Calculated properties

Formula	Space group	Case	Functional	Formation energy E_f [eV]
strontium iron tungsten oxide (Sr9Fe5WO21)	Cm	neutral O monovacancy, under oxygen-rich conditions	r2SCAN+U	0.94